{"compound": "substitutional Ru on Ni sites at the (011) twin boundary of MnP-type NiSi", "system": "one impurity atom per 0.66 nm²", "method": "RPBE", "remark": "not checked against measurements", "E_seg at the most stable segregation site, relative to a substitutional site in bulk NiSi (negative if bound) [eV]": -0.06}
{"compound": "substitutional P on an Ni site at the coincidence interface between Pnma NiSi(010) and bilayer graphene", "system": "1 solute per 1.13 nm², 4:21 surface-cell coincidence, twist 12.6°, graphene strain 2.4% and 1%", "method": "r2SCAN+rVV10", "remark": "not checked against measurements; an idealized interface, with no sites tried inside the graphene", "E_seg at the most stable segregation site, relative to a substitutional site in bulk NiSi (negative if bound) [eV]": -3.27}